DFT results

a-InGaZnO$_4$ at a low density of 4.75 g/cm³, O atom (bonded to 2 In and 1 Zn at 2.06 to 2.09 Å), no defects, quench #4 by r2SCAN (remark: such values missed their lab check; a learned potential made the glass) → quadrupole coupling C_Q of ¹⁷O 6.40 MHz, field-gradient asymmetry η 0.35